Computed values

We ran r2SCAN-D4//ωB97X-D3(BJ) on gaseous BH2(NMe3) (name: dihydrido(trimethylamine)boron) (remark: not checked against measurements) and found that its ionization energy without geometry relaxation is 5.93 eV and its adiabatic IE is 5.36 eV.
We ran DFT-LDA on Pca2₁ ZrO2 with 6.25% Ce on the cation sites (epitaxially strained to the (111) plane of the polar phase at +2% biaxial strain, in its own lowest-energy orientation, single Zr30Ce2O64 SQS) (remark: not checked against measurements) and found that its min(apc, bpc, cpc) is 5.088 Å, its length of the middle pseudocubic axis is 5.092 Å and its largest of the three pseudocubic cell lengths is 5.271 Å.
When wurtzite AlN alloyed with Sr and Hf at 25% and 25% of the cation sites, respectively (σ = 0, monodomain, single SQS configuration, Al24Sr12Hf12N48) is calculated with DFT-LDA (remark: the same calculation in r2SCAN+rVV10 missed its lab check), the piezo coefficient d33 is 30.3 pm/V, the piezo coefficient d31 is -11.5 pm/V, the piezo coefficient d15 is -5.7 pm/V and the d33,f piezo coefficient of a clamped thin film (c-axis direction) is 12.82 pm/V.
We ran PBE0-D3(BJ)//ωB97X-D3(BJ) on the gas-phase protolysis Ru(C2H5)Cp(CO)2 + CH3CH(CH3)OH → Ru(CH3CH(CH3)O)Cp(CO)2 + C2H6 (remark: the same calculation in ωB97M-V missed its lab check on transition metals' reaction enthalpies) and found that its 298 K reaction enthalpy is 16.7 kJ/mol.
We ran LAK with a full core hole on r2SCAN geometries on an O atom (neighbours Zn at 2.02 Å (which has 4 O), Ga at 2.10 Å (5 O), In at 2.22 Å (6 O), In at 2.24 Å (6 O)) in amorphous indium gallium zinc oxide with an atomic ratio of In:Ga:Zn = 3:1:2 (defect-free quenched configuration #2, spectral broadening 1 eV, measured ZnO peak used as the energy calibration standard) (remark: not checked against measurements; a learned potential made the glass) and found that its O K-edge absorption cross section at the 1st of 3 peaks is 1.01 Mb, its maximum cross-section σ_max of O K-edge absorption peak 2 of 3 is 0.82 Mb and its photoabsorption cross-section σ at the 3rd of 3 O K-edge peaks is 0.67 Mb.
When the gas-phase reaction Mo(thd)3 + H2 → MoH(thd)2 + Hthd (thd: 2,2,6,6-tetramethyl-3,5-heptanedionato) is calculated with ωB97M(2)//PBE0-D3(BJ) (remark: not checked against measurements), the ΔH_298K for the reaction is 214.4 kJ/mol.
When a Si atom (bonded to 4 O at 1.58 to 1.81 Å; 2.2 Å from the defect's centre; 4.0 Å into the amorphous SiO2 from the interface) at an O vacancy (charge +2; 3.5 Å into the amorphous SiO2 from the interface) in a stack of m-HfO2(001) on a-SiO2 is calculated with r2SCAN ΔSCF on HSE06 geometries (remark: atoms' shifts narrowly missed their lab check; one small model of the interface; includes a wider rearrangement of the stack; atoms move off their sites; the frozen core made Si's shifts 12% too large in test molecules; not converged with the cell's size), the ΔEB(Si 2p) relative to the same atom in the defect-free system is 2.01 eV.
We ran rev-vdW-DF2 on the reaction Rh(CH2CHCH2)3(g) + 6 chd(g) → Rh(s) + 6 C6H6(g) + 3 CH3CHCH2(g) + 9/2 H2(g) (chd: 1,3-cyclohexadiene) (remark: this method missed its lab check, putting depositions too far uphill) and found that its ZPE-uncorrected reaction energy (electronic energies only) is -3.08 eV, its free energy change of the reaction at 200 °C, 1 bar of each gas is -8.13 eV, its free energy change of the reaction at 300 °C, 1 bar of each gas is -8.98 eV and its free energy change of the reaction at 400 °C, 1 bar of each gas is -9.85 eV.